DFT results

GaS 4-layer slab, AbbA/BccB/CaaC/AccA stacking (sites labeled bottom to top, uppercase for anions and lowercase for cations) was studied in optB86b-vdW (remark: not checked against measurements), where its van der Waals gap between the facing atomic planes of layers 1 and 2 from the bottom equals 3.126 Å, its van der Waals gap between the facing atomic planes of layers 2 and 3 from the bottom equals 3.121 Å and its van der Waals gap between the facing atomic planes of layers 3 and 4 from the bottom equals 3.157 Å.

Within rev-vdW-DF2, a 6-layer stack of BN in Ab Ca Ab Bc Ca Ab stacking (sites lettered from the bottom, anions in capitals) (remark: not checked against measurements) is found to have a van der Waals gap between the facing atomic planes of layers 1 and 2 from the bottom of 3.269 Å, a van der Waals gap between the facing atomic planes of layers 2 and 3 from the bottom of 3.258 Å, a van der Waals gap between the facing atomic planes of layers 3 and 4 from the bottom of 3.260 Å, a van der Waals gap between the facing atomic planes of layers 4 and 5 from the bottom of 3.261 Å and a van der Waals gap between the facing atomic planes of layers 5 and 6 from the bottom of 3.272 Å.

Within rev-vdW-DF2, a 3-layer stack of α-In2Se3-type Ga2Se3 (fourfold side down) in AbBcA BcCaB CaAbC stacking (sites labeled bottom to top, uppercase for anions and lowercase for cations) (remark: not checked against measurements; rough, as the gap is nearly or fully closed; sensitive to the choice of valence shells) is found to have a van der Waals gap between the facing atomic planes of layers 1 and 2 from the bottom of 3.097 Å and a van der Waals gap between the facing atomic planes of layers 2 and 3 from the bottom of 3.098 Å.

Within r2SCAN+rVV10, 4-layer GaSe with AbbA BccB CbbC AccA stacking (sites labeled bottom to top, uppercase for anions and lowercase for cations) is found to have a van der Waals gap between the facing atomic planes of layers 1 and 2 from the bottom of 3.307 Å, a van der Waals gap between the facing atomic planes of layers 2 and 3 from the bottom of 3.328 Å and a van der Waals gap between the facing atomic planes of layers 3 and 4 from the bottom of 3.307 Å.

Within rev-vdW-DF2, an AbA/BcB/CaC/AbA/CaC/BcB-stacked 6-layer WSe2 (sites labeled bottom to top, uppercase for anions and lowercase for cations) (remark: not checked against measurements; sensitive to the choice of valence shells) is found to have a van der Waals gap between the facing atomic planes of layers 1 and 2 from the bottom of 3.184 Å, a van der Waals gap between the facing atomic planes of layers 2 and 3 from the bottom of 3.184 Å, a van der Waals gap between the facing atomic planes of layers 3 and 4 from the bottom of 3.184 Å, a van der Waals gap between the facing atomic planes of layers 4 and 5 from the bottom of 3.183 Å and a van der Waals gap between the facing atomic planes of layers 5 and 6 from the bottom of 3.183 Å.